Simulation summary

crystal	symmetry	system	theory	remark	result	measured
chalcopyrite cadmium germanium arsenide	I$\bar{4}$2d	Ru$_{\mathrm{Cd}}$, on 1 of 10 sublattice sites	WC	doubtful: it includes the strain energy of another functional's geometry	substitution energy 1.44 eV	-
chalcopyrite ZnSiSb$_2$	-	(110) face, 6.4 Å thick film	HSE	-	theoretical direct band gap 0.413 eV	-
Al2SiO5	Pnnm	Fe substituting for Al (5-fold site), 1 in 16	HSE	-	theoretical largest E$_g$ near the Fermi energy 4.165 eV; theoretical gap between the highest occupied and lowest unoccupied levels 4.165 eV; net spin magnetic moment per cell 5 μ_B; largest on-site spin moment 4.078 μ_B	undoped Al2SiO5 (andalusite, Pnnm): band gap 9.2 eV (300 K, normal-incidence specular reflectance)
Pt$_5$ZnAl$_2$	Cmmm	neutral Al$_{\mathrm{Zn}}$, 32-atom supercell	HSE03	-	density of electronic states g(E) within roughly 0.4 eV on either side of the Fermi level 0.152 states/eV per atom	-
YPt$_2$Ni$_3$	P6/mmm	-	HSE	doubtful: the run may have ended in a false, metastable or unconverged electronic or spin state	density of electronic states g(E) within roughly 0.4 eV on either side of the Fermi level 0.294 states/eV per atom; spin polarization P close to the Fermi level -15.18 %; largest on-site spin moment 1.038 μ_B	-
MgScGa	P$\bar{6}$2m	(10$\bar{1}$0) face, 12.0 Å thick film	r²SCAN+D3(BJ)-ATM	-	surface energy 1.63 J/m2	-
CoPt$_3$	Pmmm	-	r²SCAN	-	theoretical E$_{gap}$ 0.00 eV	-
SrCa$_2$Au	P4mm	(110) face, 10.6 Å thick film	r²SCAN+SOC	doubtful: it includes the strain energy of another functional's geometry	surface energy 0.52 J/m2	-